Computed values

CrPd₈ (space group I4/mmm); PBEsol+DMFT (remark: not the ground state); largest lasting moment of a d shell in the paramagnet 4.068 μB; largest instantaneous moment of a d shell 4.199 μB